trigonal Li3Ag2Sc3In2O10 (P-3m1, no. 164)
functional: r2SCAN
bulk modulus B0: 117 GPa

tetragonal TaNiRh (I4mm, no. 107)
functional: r2SCAN
bulk modulus B0: 243 GPa

orthorhombic MoReIr2 (Pmm2, no. 25)
functional: r2SCAN
bulk modulus B0: 368 GPa

orthorhombic CaMgGeO4 (Pnma, no. 62)
functional: r2SCAN
bulk modulus B0: 105 GPa

cubic Co3FeN4 (P-43m, no. 215)
functional: r2SCAN
bulk modulus B0: 193 GPa

MnPd4Cd3 (P21/m)
functional: r2SCAN
bulk modulus B0: 131 GPa

triclinic YAlI6 (P-1, no. 2)
functional: r2SCAN+rVV10
bulk modulus B0: 11 GPa

tetragonal Sr3CaCu9Zn12N3 (P4mm, no. 99)
functional: r2SCAN
bulk modulus B0: 89 GPa

orthorhombic ZrIr (Pnma, no. 62)
functional: PBEsol
bulk modulus B0: 191 GPa

NiSO4 (Cmcm)
functional: r2SCAN
bulk modulus B0: 95 GPa

triclinic Ca48HfAl17 (P-1, no. 2)
functional: r2SCAN
bulk modulus B0: 28 GPa

triclinic Zn16Ge16AsN31 (P1, no. 1)
functional: r2SCAN
bulk modulus B0: 178 GPa

Ba5FeMo4O20 (I41/a)
functional: r2SCAN+U
bulk modulus B0: 64 GPa

monoclinic NiAl4GeO9 (Cc, no. 9)
functional: r2SCAN+U
bulk modulus B0: 244 GPa

triclinic Sn5O6 (P-1, no. 2)
functional: r2SCAN
bulk modulus B0: 29 GPa

monoclinic Ca7Mn16BeAs16 (Cm, no. 8)
functional: r2SCAN
bulk modulus B0: 57 GPa